Computed values

In2GeCl2Br2 [Immm]; DFT (LDA); V/N: 26.8 Å³ per atom
In5P3As2 [I-4m2]; DFT-PBEsol; Voigt–Reuss–Hill shear modulus: 29.84 GPa; VRH Young's modulus: 77.15 GPa; elastic stiffness coefficient c11: 108.8 GPa; elastic stiffness coefficient c12: 28.49 GPa; elastic stiffness coefficient c13: 49.10 GPa
RhGaS [Pmn2_1, no. 31], ε = +2% along [010], all other strain components zero; rMS-RPBEl; strain energy per atom: 4.148 meV atom⁻¹; uniaxial stress (tension positive): 4.230 GPa
BaFe2C2 [I4/mmm], -3% biaxial strain in the (001) plane; DFT-r2SCAN; strain perpendicular to the (001) plane: 2.212 %
MgZrPdAg [F-43m, no. 216]; TM; formation energy per atom: -0.34 eV/atom
CdSnGeZnO4 [Pm, no. 6], +4.5% [010]/[001] shear strain; DFT-PBEsol; calculated minimum direct band gap: 0.712 eV
Ta2WZrSe8 [P3m1]; r²SCAN+rVV10; minimum optical phonon frequency ω_min at the Γ point (imaginary modes negative): 11.93 cm^-1
Hg4Zn2S3Se3 [P3m1], -0.75% biaxial strain in the (0001) plane; DFT-r2SCAN; unit-cell parameter a: 4.100 angstrom; unit-cell parameter c: 20.78 angstrom; ρ: 6.951 g/cc; avg. NN distance rNN: 2.496 angstrom; shortest S–X distance (X in the first shell): 2.320 angstrom; distance from S to its farthest first-shell neighbor: 2.559 angstrom
HfMn2O6 [P-31m, no. 162]; r²SCAN+rVV10 (remark: not the ground state); hole effective mass (harmonic mean over directions): 1.548 m_0; largest atomic spin magnetic moment: 2.601 Bohr magnetons
AgCd2AlS4 [I-42m, no. 121]; DFT-r2SCAN; minimum optical phonon frequency ω_min at the Γ point (imaginary modes negative): 42.62 cm^-1; mean phonon thermal conductivity κph at a temperature of 300 K: 2.424 W/(m·K); lattice thermal conductivity perpendicular to the c axis at 300 K: 2.480 W/(m·K); c-axis κ_lat at 300 K: 2.313 W/(m·K); lattice thermal conductivity (κxx + κyy + κzz)/3 at 300 K with one isotope per element: 2.437 W/(m·K)
NbTi2MoB4 [Amm2, no. 38], lattice parameters set to NbW2MoB4 values; DFT-PBEsol; ρ(300 K): 14.9 μΩ-cm
NbMoSe2Te2 [P3m1, no. 156]; HSE12s; largest atomic spin magnetic moment: 0.683 Bohr magnetons